Calculated properties

| compound | case | theory | Hirshfeld charge on the Sb atom [e] | least positive Hirshfeld charge on one F atom [e] | most positive Hirshfeld charge on one F atom [e] | Hirshfeld spin population on the Sb atom | lowest Hirshfeld spin population on one F atom | highest Hirshfeld spin population on one F atom |
|---|---|---|---|---|---|---|---|---|
| gaseous SbF5⁻ | doublet, anion of: antimony pentafluoride | ωB97X-D3(BJ) | 0.56 | -0.32 | -0.28 | 0.52 | 0.00 | 0.12 |